- WSiC$_{2}$(11-20) slab (space group R3m, #160), 4.6 Å thick film: PBEsol density of states N(E) averaged over approximately E$_{F}$ ± 0.2 eV 0.436 states/eV per atom